DFT results

a-In2O3, O atom (bonded to 4 In; to 3 In without the defect; 3.17 Å from the defect) at interstitial H (charge -1; as a hydroxyl; nearest metals In at 2.7 Å, In at 2.9 Å, In at 2.9 Å, In at 3.0 Å and In at 3.2 Å) by LAK on r2SCAN geometries (remark: such values missed their lab check; a learned potential made the glass; the structure isn't a minimum in HSE06; it may ionize in a larger cell; metals trap two of the electrons, and in HSE06 such forms are almost never as stable as charge +1; includes a lasting rearrangement of the glass; the sign means little, as η is near 1) → quadrupole coupling C_Q of ¹⁷O -3.02 MHz
amorphous InGaZnO4 of low density (5.24 g/cm³), O atom (neighbours Ga at 1.82 Å (which has 4 O), Zn at 2.03 Å (3 O), In at 2.12 Å (5 O); 3.04 Å from the defect) at an O vacancy (charge +1; the missing O was bonded to 1 Ga and 2 Zn; nearest metals Ga at 1.5 Å, Zn at 1.8 Å, Zn at 2.1 Å, Zn at 3.4 Å and Ga at 3.6 Å) by LAK on r2SCAN geometries (remark: a learned potential made the glass; this form is never the stable one in HSE06) → net s spin on the atom (in its PAW sphere) 0.009 electrons, net p spin on the atom (in its PAW sphere) 0.058 electrons
cubic Ge (germanium) (Fd-3m, cubic), in tension along [221], other stresses relaxed by r²SCAN → true tensile stress (at 1% tensile strain) 1.43 GPa, true tensile stress (at 2.5% tensile strain) 3.46 GPa, true tensile stress (at 5% tensile strain) 6.31 GPa, true tensile stress (at 7.5% tensile strain) 8.80 GPa, true tensile stress (at 10% tensile strain) 10.8 GPa, true tensile stress (at 12.5% tensile strain) 12.3 GPa
amorphous In-Ga-Zn oxide (In:Ga:Zn = 1:3:6), Ga atom (bonded to 5 O; to 4 O without the defect; 2.67 Å from the defect) at interstitial H (charge -1; as a hydroxyl; nearest metals Zn at 2.4 Å, Zn at 2.4 Å, Zn at 2.6 Å, Ga at 2.7 Å and Ga at 2.8 Å) by HSE06 on r2SCAN geometries (remark: such values missed their lab check; a learned potential made the glass; metals trap two of the electrons, and in HSE06 such forms are almost never as stable as charge +1; includes a lasting rearrangement of the glass) → quadrupole coupling C_Q of ⁷¹Ga -16.5 MHz
gas-phase dissociative ionization e⁻ + NMe2Pr → CH3NCH2CH2CH3⁺ (rearranged) + CH3 + 2 e⁻, parent molecule: N,N-dimethylpropylamine by r2SCAN-D4//ωB97X-D3(BJ) → thermochemical threshold energy at 0 K 8.10 eV
HfBr4 on the bare Cu2O(111) surface, coverage 0.81 per nm², intact by rev-vdW-DF2//r2SCAN+rVV10 (remark: not checked against measurements; partly dissociated, with a bond stretched by over 18%; the gap nearly closes, so it's sensitive to the cell and method; the surface is metastable, as it has a lower form; a bond of the surface opens) → adsorption energy (negative if bound) -3.87 eV
Si2H6 adsorbed on Si-terminated HfSi(210) (axes b < c < a) by detailed balance with unit sticking on RPBE//rev-vdW-DF2 (remark: the same calculation in rev-vdW-DF2 missed its lab check on binding energies) → log10 of the desorption rate constant in s⁻¹ (200 °C) 10.7, log10 of the desorption rate constant in s⁻¹ (300 °C) 11.9, log10 of the desorption rate constant in s⁻¹ (400 °C) 12.7
amorphous indium gallium zinc oxide with an atomic ratio of In:Ga:Zn = 5:1:6, Zn atom (bonded to 5 O; 2.54 Å from the defect) at interstitial H (charge -1; as H on metal; nearest metals In at 1.8 Å, Zn at 2.2 Å, Zn at 2.5 Å, Zn at 3.2 Å and In at 3.3 Å) by r²SCAN (remark: not checked against measurements; a learned potential made the glass; usually not the lowest form at this charge; without the cell's charged background, about 0.2 eV higher per unit of positive charge; with the core hole its sign may differ) → initial-state Zn 1s binding-energy shift (relative to its element's mean in the defect-free film) -0.27 eV, initial-state Zn 1s binding-energy shift (relative to the same atom without the defect) -0.07 eV